We ran r²SCAN on an O atom (neighbours Zn at 1.90 Å (which has 4 O), Zn at 1.96 Å (4 O), Zn at 2.01 Å (3 O), Zn at 2.06 Å (5 O); 3.57 Å from the defect) at an O vacancy holding one H (charge -1; as H on metal; the missing O was bonded to 1 Ga and 3 Zn; nearest metals Zn at 1.8 Å, Zn at 1.9 Å, Zn at 1.9 Å, Ga at 2.3 Å and Zn at 3.2 Å) in amorphous gallium zinc oxide with an atomic Ga:Zn ratio of 1:2 (remark: such values missed their lab check; a learned potential made the glass; metals trap two of the electrons, and in HSE06 such forms are almost never as stable as charge +1) and found that its NQCC C_Q for ¹⁷O is -1.68 MHz and its quadrupolar asymmetry parameter ηQ is 0.67. When an O atom (bonded to 2 In and 1 Zn; 3.33 Å from the defect) at an O vacancy (charge +2; the missing O was bonded to 2 In, 1 Ga and 1 Zn; nearest metals Zn at 2.3 Å, Ga at 2.3 Å, In at 2.4 Å, In at 2.4 Å and Zn at 3.7 Å) in amorphous InGaZnO4 generated with a cooling rate of 3 K/ps is calculated with LAK on r2SCAN geometries (remark: such values missed their lab check; a learned potential made the glass), the NQCC C_Q for ¹⁷O is 3.48 MHz. We ran LAK on r2SCAN geometries on an O atom (bonded to 4 Zn; 3.16 Å from the defect) at an O vacancy holding one H (charge +1; as H on metal; the missing O was bonded to 4 Zn; nearest metals Zn at 1.9 Å, Zn at 2.0 Å, Zn at 2.1 Å, Zn at 2.1 Å and Zn at 3.5 Å) in amorphous In-Zn oxide (In:Zn = 1:5) (remark: such values missed their lab check; a learned potential made the glass) and found that its NQCC C_Q for ¹⁷O is -1.98 MHz. When an O atom (neighbours In at 2.03 Å (which has 6 O), In at 2.03 Å (6 O), In at 2.10 Å (6 O); 3.63 Å from the defect) at an O vacancy holding one H (charge -1; as H on metal; the missing O was bonded to 3 In; nearest metals In at 1.8 Å, In at 2.1 Å, In at 2.4 Å, In at 3.4 Å and In at 3.6 Å) in amorphous indium zinc oxide with an atomic In:Zn ratio of 5:1 is calculated with LAK on r2SCAN geometries (remark: such values missed their lab check; a learned potential made the glass; it may ionize in a larger cell; metals trap two of the electrons, and in HSE06 such forms are almost never as stable as charge +1), the NQCC C_Q for ¹⁷O is 3.75 MHz and the quadrupolar asymmetry parameter ηQ is 0.13. When an O atom (bonded to 3 Ga; 3.88 Å from the defect) at an O vacancy holding one H (charge -1; as H on metal; the missing O was bonded to 1 In and 3 Ga; nearest metals Ga at 1.4 Å, Ga at 2.0 Å, Ga at 2.3 Å, In at 3.1 Å and Ga at 3.3 Å) in amorphous In-Ga oxide (In:Ga = 1:2) is calculated with HSE06 on r2SCAN geometries (remark: such values missed their lab check; a learned potential made the glass; metals trap two of the electrons, and in HSE06 such forms are almost never as stable as charge +1), the NQCC C_Q for ¹⁷O is -3.45 MHz. We ran LAK on r2SCAN geometries on an O atom (bonded to 2 Ga and 1 Zn; 2.45 Å from the defect) at an O vacancy holding one H (charge +1; as H on metal; the missing O was bonded to 2 Ga and 1 Zn; nearest metals Ga at 1.8 Å, Ga at 1.9 Å, Zn at 2.6 Å, Zn at 2.9 Å and Ga at 3.3 Å) in amorphous Ga-Zn oxide (Ga:Zn = 1:1) (remark: such values missed their lab check; a learned potential made the glass) and found that its NQCC C_Q for ¹⁷O is 4.80 MHz. When an O atom (bonded to 2 In and 1 Ga; 2.84 Å from the defect) at an O vacancy (charge +2; the missing O was bonded to 2 In and 1 Ga; nearest metals In at 2.3 Å, Ga at 2.3 Å, In at 2.4 Å, Ga at 3.2 Å and In at 3.4 Å) in amorphous indium gallium oxide with an atomic In:Ga ratio of 3:1 is calculated with LAK on r2SCAN geometries (remark: such values missed their lab check; a learned potential made the glass; includes a lasting rearrangement of the glass), the NQCC C_Q for ¹⁷O is 5.70 MHz. When an O atom (bonded to 3 Ga; 3.46 Å from the defect) at interstitial H (charge -1; as H on metal; nearest metals Ga at 1.6 Å, Ga at 2.7 Å, Ga at 3.2 Å, Ga at 3.2 Å and Zn at 3.4 Å) in amorphous gallium zinc oxide with an atomic Ga:Zn ratio of 5:1 is calculated with HSE06 on r2SCAN geometries (remark: such values missed their lab check; a learned potential made the glass; usually not the lowest form at this charge; includes a lasting rearrangement of the glass; the sign means little, as η is near 1), the NQCC C_Q for ¹⁷O is -4.06 MHz. We ran LAK on r2SCAN geometries on an O atom (bonded to 3 In and 1 Ga; to 2 In and 1 Ga without the defect; 2.90 Å from the defect) at an O vacancy holding one H (charge +1; as H on metal; the missing O was bonded to 2 In and 2 Ga; nearest metals Ga at 1.8 Å, Ga at 2.6 Å, In at 2.7 Å, Ga at 3.5 Å and Ga at 3.5 Å) in amorphous indium gallium oxide with an atomic In:Ga ratio of 2:1 (remark: such values missed their lab check; a learned potential made the glass; includes a lasting rearrangement of the glass) and found that its NQCC C_Q for ¹⁷O is 2.38 MHz. When an O atom (bonded to 3 In; 2.98 Å from the defect) at interstitial H (charge +1; as a hydroxyl; nearest metals In at 2.6 Å, Zn at 2.6 Å, In at 2.7 Å, In at 2.7 Å and In at 3.0 Å) in amorphous indium zinc oxide with an atomic In:Zn ratio of 2:1 is calculated with r²SCAN (remark: such values missed their lab check; a learned potential made the glass; includes a lasting rearrangement of the glass), the NQCC C_Q for ¹⁷O is 3.85 MHz and the quadrupolar asymmetry parameter ηQ is 0.57. When an O atom (bonded to 1 Ga and 3 Zn; 3.37 Å from the defect) at an O vacancy with one H 2.9 Å away (charge -1; as H on metal; the missing O was bonded to 1 Ga and 3 Zn; the metals nearest to the vacant site are Zn at 1.7 Å, Ga at 1.7 Å, Zn at 1.7 Å, Zn at 2.6 Å and Zn at 2.9 Å) in amorphous In-Ga-Zn oxide (In:Ga:Zn = 1:3:6) is calculated with HSE06 on r2SCAN geometries (remark: such values missed their lab check; a learned potential made the glass; metals trap two of the electrons, and in HSE06 such forms are almost never as stable as charge +1), the NQCC C_Q for ¹⁷O is -2.78 MHz. When an O atom (bonded to 3 Ga; 3.64 Å from the defect) at an O vacancy with one H 4.1 Å away (charge +1; as H on metal; the missing O was bonded to 3 Ga; the metals nearest to the vacant site are Ga at 2.2 Å, Ga at 2.6 Å, Ga at 2.9 Å, Ga at 3.1 Å and Ga at 3.1 Å) in amorphous In-Ga oxide (In:Ga = 1:5) is calculated with LAK on r2SCAN geometries (remark: such values missed their lab check; a learned potential made the glass), the NQCC C_Q for ¹⁷O is 5.42 MHz. When an O atom (bonded to 1 In and 3 Zn at 1.89 to 2.07 Å) in amorphous In-Ga-Zn oxide (In:Ga:Zn = 5:1:6) (defect-free, quenched sample 7) is calculated with r²SCAN (remark: such values missed their lab check; a learned potential made the glass), the NQCC C_Q for ¹⁷O is -1.53 MHz and the quadrupolar asymmetry parameter ηQ is 0.42. We ran HSE06 on r2SCAN geometries on an O atom (bonded to 2 In and 1 Ga; 3.11 Å from the defect) at an O vacancy (charge +2; the missing O was bonded to 2 In, 1 Ga and 1 Zn; nearest metals Zn at 2.2 Å, Ga at 2.3 Å, In at 2.5 Å, In at 2.5 Å and Ga at 3.2 Å) in amorphous In-Ga-Zn oxide (In:Ga:Zn = 4:1:1) (remark: such values missed their lab check; a learned potential made the glass; includes a lasting rearrangement of the glass) and found that its NQCC C_Q for ¹⁷O is 5.74 MHz. When an O atom (bonded to 3 Ga; 3.07 Å from the defect) at interstitial H (charge -1; as a hydroxyl; nearest metals Ga at 2.4 Å, Zn at 2.7 Å, Ga at 2.7 Å, Ga at 3.0 Å and Zn at 3.1 Å) in amorphous Ga-Zn oxide (Ga:Zn = 2:1) is calculated with HSE06 on r2SCAN geometries (remark: such values missed their lab check; a learned potential made the glass; metals trap two of the electrons), the NQCC C_Q for ¹⁷O is 4.34 MHz. We ran r²SCAN on an O atom (bonded to 3 In; 3.63 Å from the defect) at an O vacancy with one H 2.1 Å away (charge -1; as H on metal; the missing O was bonded to 3 In and 1 Zn; the metals nearest to the vacant site are In at 1.6 Å, In at 1.8 Å, Zn at 2.4 Å, In at 2.8 Å and In at 3.5 Å) in amorphous In-Ga-Zn oxide (In:Ga:Zn = 10:1:1) (remark: such values missed their lab check; a learned potential made the glass; it may ionize in a larger cell; metals trap two of the electrons, and in HSE06 such forms are almost never as stable as charge +1) and found that its NQCC C_Q for ¹⁷O is -4.83 MHz and its quadrupolar asymmetry parameter ηQ is 0.85. When an O atom (bonded to 2 Ga and 1 Zn; 2.73 Å from the defect) at an O vacancy with one H 2.3 Å away (charge -1; as H on metal; the missing O was bonded to 1 In, 2 Ga and 1 Zn; the metals nearest to the vacant site are Ga at 1.6 Å, In at 1.7 Å, Ga at 2.5 Å, Zn at 2.6 Å and In at 3.7 Å) in amorphous mixed oxide of indium, gallium and zinc in the atomic proportions 1:2:1 is calculated with HSE06 on r2SCAN geometries (remark: such values missed their lab check; a learned potential made the glass; metals trap two of the electrons, and in HSE06 such forms are almost never as stable as charge +1), the NQCC C_Q for ¹⁷O is 5.34 MHz. When an O atom (bonded to 1 In and 3 Zn; 3.21 Å from the defect) at an O vacancy (charge 0; the missing O was bonded to 3 In; nearest metals In at 2.0 Å, In at 2.3 Å, In at 2.6 Å, Zn at 3.2 Å and Zn at 3.3 Å) in amorphous indium zinc oxide with an atomic In:Zn ratio of 1:1 is calculated with LAK on r2SCAN geometries (remark: such values missed their lab check; a learned potential made the glass; it may ionize in a larger cell), the NQCC C_Q for ¹⁷O is -1.80 MHz. When an O atom (neighbours Zn at 1.96 Å (which has 4 O), In at 2.15 Å (5 O), In at 2.15 Å (4 O), Zn at 2.21 Å (5 O); 2.2 Å from the defect) at an O vacancy (charge +2; the missing O was bonded to 1 In and 3 Zn; nearest metals Zn at 2.0 Å, Zn at 2.1 Å, Zn at 2.5 Å, In at 2.8 Å and In at 2.9 Å) in amorphous In-Zn oxide (In:Zn = 1:2) is calculated with HSE06 on r2SCAN geometries (remark: such values missed their lab check; a learned potential made the glass; includes a lasting rearrangement of the glass), the NQCC C_Q for ¹⁷O is 3.34 MHz and the quadrupolar asymmetry parameter ηQ is 0.53. We ran LAK on r2SCAN geometries on an O atom (bonded to 4 In; 3.32 Å from the defect) at an O vacancy (charge 0; the missing O was bonded to 4 In; nearest metals In at 1.9 Å, In at 2.0 Å, In at 2.4 Å, In at 2.5 Å and In at 3.6 Å) in non-crystalline In2O3 (remark: such values missed their lab check; a learned potential made the glass; it may ionize in a larger cell) and found that its NQCC C_Q for ¹⁷O is 1.27 MHz. When an O atom (bonded to 3 Ga; 3.24 Å from the defect) at interstitial H (charge -1; as H on metal; nearest metals Ga at 1.6 Å, Ga at 2.5 Å, Ga at 3.0 Å, Ga at 3.2 Å and Ga at 3.3 Å) in amorphous Ga2O3 is calculated with r²SCAN (remark: such values missed their lab check; a learned potential made the glass; usually not the lowest form at this charge; includes a lasting rearrangement of the glass), the NQCC C_Q for ¹⁷O is 5.35 MHz and the quadrupolar asymmetry parameter ηQ is 0.49. When an O atom (bonded to 1 In, 1 Ga and 1 Zn at 1.81 to 2.08 Å) in amorphous mixed oxide of indium, gallium and zinc in the atomic proportions 3:1:1 (defect-free, quenched sample 6) is calculated with HSE06 on r2SCAN geometries (remark: such values missed their lab check; a learned potential made the glass), the NQCC C_Q for ¹⁷O is 4.85 MHz. We ran LAK on r2SCAN geometries on an O atom (bonded to 1 In, 1 Ga and 1 Zn; 3.87 Å from the defect) at interstitial H (charge +1; as a hydroxyl; nearest metals Zn at 2.5 Å, In at 2.5 Å, Ga at 2.7 Å, In at 2.7 Å and In at 2.9 Å) in amorphous mixed oxide of indium, gallium and zinc in the atomic proportions 2:1:1 (remark: such values missed their lab check; a learned potential made the glass; includes a lasting rearrangement of the glass) and found that its NQCC C_Q for ¹⁷O is 4.06 MHz. We ran LAK on r2SCAN geometries on an O atom (bonded to 1 In, 1 Ga and 1 Zn; to 2 In, 1 Ga and 1 Zn without the defect; 2.83 Å from the defect) at an O vacancy (charge +2; the missing O was bonded to 1 Ga and 3 Zn; nearest metals Zn at 2.3 Å, Zn at 2.4 Å, Zn at 2.6 Å, Ga at 3.0 Å and Zn at 3.4 Å) in amorphous mixed oxide of indium, gallium and zinc in the atomic proportions 2:1:3 (remark: such values missed their lab check; a learned potential made the glass) and found that its NQCC C_Q for ¹⁷O is 5.00 MHz. We ran HSE06 on r2SCAN geometries on an O atom (bonded to 2 In and 1 Zn at 1.93 to 2.07 Å) in amorphous mixed oxide of indium, gallium and zinc in the atomic proportions 1:1:2 (defect-free, quenched sample 7) (remark: such values missed their lab check; a learned potential made the glass) and found that its NQCC C_Q for ¹⁷O is 3.88 MHz. We ran HSE06 on r2SCAN geometries on an O atom (bonded to 1 In and 2 Ga at 1.85 to 2.14 Å) in amorphous indium gallium oxide with an atomic In:Ga ratio of 1:1 (defect-free, quenched sample 5) (remark: such values missed their lab check; a learned potential made the glass) and found that its NQCC C_Q for ¹⁷O is -5.70 MHz. We ran r²SCAN on an O atom (bonded to 1 Ga and 3 Zn at 1.88 to 2.02 Å) in amorphous Ga-Zn oxide (Ga:Zn = 1:5) (defect-free, quenched sample 7) (remark: such values missed their lab check; a learned potential made the glass) and found that its NQCC C_Q for ¹⁷O is -3.34 MHz and its quadrupolar asymmetry parameter ηQ is 0.30. When an O atom (bonded to 1 In and 2 Zn; 2.55 Å from the defect) at interstitial H (charge -1; as a hydroxyl; nearest metals Ga at 2.5 Å, In at 2.6 Å, Zn at 2.6 Å, Zn at 3.0 Å and In at 3.1 Å) in amorphous mixed oxide of indium, gallium and zinc in the atomic proportions 3:2:1 is calculated with LAK on r2SCAN geometries (remark: such values missed their lab check; a learned potential made the glass; it may ionize in a larger cell; metals trap two of the electrons, and in HSE06 such forms are almost never as stable as charge +1; includes a lasting rearrangement of the glass), the NQCC C_Q for ¹⁷O is 5.88 MHz. We ran HSE06 on r2SCAN geometries on an O atom (bonded to 1 In, 1 Ga and 2 Zn; 3.18 Å from the defect) at two interstitial H from a split H2 (charge 0; as one H on metal and a hydroxyl; the metals nearest to either H are In at 1.9 Å, Zn at 2.4 Å, Zn at 2.4 Å, Zn at 2.5 Å and Zn at 2.5 Å) in amorphous mixed oxide of indium, gallium and zinc in the atomic proportions 2:1:2 (remark: such values missed their lab check; a learned potential made the glass) and found that its NQCC C_Q for ¹⁷O is 2.55 MHz. When an O atom (bonded to 3 In and 1 Ga; 2.98 Å from the defect) at an O vacancy (charge +2; the missing O was bonded to 1 In, 1 Ga and 1 Zn; nearest metals Zn at 2.3 Å, In at 2.4 Å, Ga at 2.6 Å, In at 3.0 Å and In at 3.2 Å) in amorphous mixed oxide of indium, gallium and zinc in the atomic proportions 2:3:1 is calculated with r²SCAN (remark: such values missed their lab check; a learned potential made the glass; includes a lasting rearrangement of the glass), the NQCC C_Q for ¹⁷O is -1.25 MHz and the quadrupolar asymmetry parameter ηQ is 0.77. When an O atom (bonded to 3 Ga at 1.86 to 1.94 Å) in amorphous mixed oxide of indium, gallium and zinc in the atomic proportions 1:4:1 (defect-free, quenched sample 8) is calculated with r²SCAN (remark: such values missed their lab check; a learned potential made the glass), the NQCC C_Q for ¹⁷O is 5.33 MHz and the quadrupolar asymmetry parameter ηQ is 0.48.